Calculations on one N2 molecule in BPSG (Si28B6P4O75 model, Si:B:P = 14:3:2) (geometry: transition state, site: bottleneck of one cell, ring atoms: 4 Si, 1 B, 2 P, 7 O, center to nearest atom of undisturbed glass: 1.9 Å, closest contact: N–O 2.45 Å) with r2SCAN+rVV10 (remark: the glass is a bond-switching model) yield a harmonic wavenumber of the guest with the glass held still (highest mode) of 2470 cm-1, a harmonic wavenumber of the guest with the glass held still (2nd highest mode) of 310 cm-1, a harmonic wavenumber of the guest with the glass held still (3rd highest mode) of 290 cm-1, a harmonic wavenumber of the guest with the glass held still (4th highest mode) of 240 cm-1 and a harmonic wavenumber of the guest with the glass held still (5th highest mode) of 210 cm-1.

With r2SCAN+rVV10, we obtain for one N2 molecule in Si27C18O45H54 model of organosilicate glass (SiCOH) with a methyl-to-silicon ratio of 2:3 (at rest in the lowest-energy site of one cell, centered 2.82 Å from the nearest atom of the pristine glass, shortest contact N–H 2.68 Å) (remark: the glass is a bond-switching model) a harmonic wavenumber of the guest with the glass held still (highest mode) of 2490 cm-1, a harmonic wavenumber of the guest with the glass held still (2nd highest mode) of 110 cm-1, a harmonic wavenumber of the guest with the glass held still (3rd highest mode) of 90 cm-1, a harmonic wavenumber of the guest with the glass held still (4th highest mode) of 80 cm-1, a harmonic wavenumber of the guest with the glass held still (5th highest mode) of 80 cm-1 and a harmonic wavenumber of the guest with the glass held still (6th highest mode) of 50 cm-1.